Simulation summary

formula, symmetry, method, atomic volume [Å³/atom]
CuBe3AlO5, No. 166, r2SCAN, 8.0